Computed values

| Formula | Symmetry | Method | Remark | Result |
|---|---|---|---|---|
| ScZr2Zn5 | I4/mmm | DFT (r2SCAN) | - | interband part of Im ε(ω) at a photon energy of 0.5 eV 51; interband part of Im ε(ω) at a photon energy of 0.75 eV 40; interband part of Im ε(ω) at a photon energy of 1 eV 35; interband part of Im ε(ω) at a photon energy of 1.25 eV 25; interband part of Im ε(ω) at a photon energy of 1.5 eV 20; interband part of Im ε(ω) at a photon energy of 2 eV 18 |
| MoLaN3 | R3c, #161 | DFT (r2SCAN) | - | linear pressure coefficient of E_g -12.4 meV/GPa; theoretical slope of E_g versus the natural logarithm of volume 1.83 eV; theoretical hydrostatic deformation potential of the lowest direct gap (dE/d ln V) 3.47 eV; incompressibility K 148 GPa |
| Sc6BiSb5 | C2/m | r²SCAN+rVV10 | - | per-atom electron population of the occupied Sc(3d) states 1.8; occupied Sc 3d band centre relative to E_F -2.19 eV; per-atom electron population of the occupied Bi(6s) states 1.7; occupied Bi 6s band centre relative to E_F -11.03 eV; per-atom electron population of the occupied Bi(6p) states 3.9; occupied Bi 6p band centre relative to E_F -2.38 eV |
| KTl2NpBr6 | P21/c | r²SCAN+rVV10 | - | total magnetic moment per atom 0.40 μB/atom |
| CoCs3I5 | Pnma, #62 | r²SCAN+U+rVV10 | - | Néel temperature 3.0 K; mean-field transition temperature T_MF 5.0 K; Curie–Weiss θ -5.0 K; magnon bandwidth 0.87 meV |
| CdCs4Sb2 | R-3m, #166 | hybrid DFT (HSE06) | - | theoretical E_g^dir 1.60 eV; theoretical band gap with SOC 1.33 eV; theoretical min. direct gap (incl. SOC) 1.43 eV |
| Ba5Mn3O12Cl | P63/m | r²SCAN+U | - | effective mass of electrons 11.00 m_0 |
| Cs2Sb2Se5 | P-1 | r²SCAN+rVV10 | - | nearest-neighbour Se–Se distance 2.41 Å; distance between the nearest antimony and selenium atoms 2.57 Å; distance between the nearest cesium and selenium atoms 3.55 Å |
| Rb4La3PuSe8 | R-3m | r²SCAN+rVV10 | - | electron effective mass in the ab plane 8.2 m_0 |
| BiO(IO3) | Pca21 | r²SCAN+rVV10 | - | linear pressure coefficient of E_g -44.9 meV/GPa; theoretical slope of E_g versus the natural logarithm of volume 3.03 eV; theoretical hydrostatic deformation potential of the lowest direct gap (dE/d ln V) 3.02 eV; incompressibility K 67.4 GPa |
| Cu2Pr2O5 | Pbam, #55 | r²SCAN+U | - | ΔH_f -2.38 eV per atom |
| TiZr2MgN | P4/mmm, #123 | DFT (r2SCAN) | - | total magnetic moment per atom 0.00 μB/atom |
| Y2Ni5P3 | Cmc21 | DFT (r2SCAN) | - | Y 4d PDOS at E_F (states/eV/Y atom) 0.53; Ni 3d PDOS at E_F (states/eV/Ni atom) 0.52; P 3p PDOS at E_F (states/eV/P atom) 0.26 |
| IrLi2O4 | C2/m, #12 | DFT (r2SCAN) | - | magnitude of m_s(Ir) with SOC 0.34 μ_B |
| FeMnAs4 | P2/m, #10 | DFT (r2SCAN) | - | principal component of the electric field gradient at the manganese site -3.89 ×10²¹ V/m²; quadrupole asymmetry parameter for manganese 0.22; Mn quadrupolar coupling constant C_Q (absolute value) 31.1 MHz; frequency of the uppermost Mn NQR line 9.23 MHz; principal component of the electric field gradient at the iron site -7.54 ×10²¹ V/m²; quadrupole asymmetry parameter for iron 0.94 |
| Pt2TbGe2 | P4/nmm, #129 | DFT (r2SCAN) | - | CIELAB lightness L* 74; CIELAB a* (+ red, − green) 9; CIELAB yellow-blue coordinate b* 9; chroma in the CIE L*a*b* colour space 13 |
| BaGaN | Cm | DFT (r2SCAN) | - | nearest-neighbour N–N distance 1.24 Å; nearest-neighbour Ga–Ga distance 2.50 Å; distance between the nearest barium and nitrogen atoms 2.73 Å |
| Ra2AmIrO6 | Fm-3m | hybrid DFT (HSE06) | - | theoretical energy band gap 0.17 eV |
| UAcCa2S6 | R3, #146 | r²SCAN+rVV10 | - | magnitude of m_s(U) with SOC 1.10 μ_B |
| Ga2Ba2Ge2As | C2/m, #12 | DFT (r2SCAN) | - | absorption cross section per unit volume of a small sphere in water from 400 to 700 nm 15 μm²/μm³; absorption cross section per unit volume of a small sphere in water from 700 to 1350 nm 5.5 μm²/μm³ |
| IrKS2 | R-3m, #166 | r²SCAN + spin-orbit coupling | - | VB spin splitting 0.00 meV; valence-band spin-splitting coefficient α 0.00 eV Å; spin-orbit-induced spin splitting in the conduction band 0.00 meV; conduction-band spin-splitting coefficient α 0.00 eV Å |
| Ta2NiBa3O9 | P-3m1, #164 | r²SCAN+U | - | Ta quadrupolar coupling constant C_Q (absolute value) 217 MHz; frequency of the uppermost Ta NQR line 46.5 MHz |
| Bi6CrO12 | R-3 | DFT (r2SCAN) | - | distance between the nearest chromium and oxygen atoms 1.86 Å; distance between the nearest bismuth and oxygen atoms 2.17 Å |
| WZn2AgO6 | P1, #1 | DFT (r2SCAN) | - | m_e* at 8° from b 6.0 m_0; effective mass of electrons at an angle of 8° to the crystallographic a axis 7.6 m_0 |
| ZrY2Rb3S6 | C2/m, #12 | r²SCAN+rVV10 | - | unscreened Drude plasma energy 2.00 eV; smallest eigenvalue of the unscreened plasma frequency tensor 1.29 eV; lowest-energy plasmon 1.04 eV; extent of the optically clear region above the plasmon energy 2.07 eV; solar-weighted absorptance of an optically thick sample 79 %; visible light transmission (VLT) through a 10 nm film 88 % |
| ZnRa2As2 | Ibam, #72 | r²SCAN+rVV10 | - | volume per atom 32.4 A^3/atom |
| GaMnSc | Imma, #74 | DFT (r2SCAN) | - | bulk modulus K 83 GPa |
| FeSb3P4O16 | Pm, #6 | r²SCAN+U | - | splitting between the top valence band and the next same-spin band 0.44 eV |
| NiBe2Yb2Si2O10 | P21/c, #14 | r²SCAN+U | - | hull distance 0.0 meV per atom; ρ 6.23 g cm⁻³; ΔH_f (incl. SOC) -3.080 eV per atom |
| RaSn2O4H2 | P21/m, #11 | r²SCAN+rVV10 | - | density of states effective mass of holes 2.5 m_0; valence band effective density of states N_v at 300 K 1e+20 cm^-3; ΔE(VB1–VB2) 0.51 eV |
| Bi2Ca2Ba2Se | I4/mmm, #139 | r²SCAN+rVV10 | - | ratio of bulk modulus to shear modulus 1.56; compressional wave velocity 3.45 km/s; transverse sound velocity 2.03 km/s; Debye velocity 2.25 km/s; Debye characteristic temperature 200 K; minimum lattice thermal conductivity κ_min 0.37 W/(m K) |
| MoPr2O6 | I41/acd, #142 | hybrid DFT (HSE06) | 4f levels left out | theoretical E_g^dir 4.02 eV |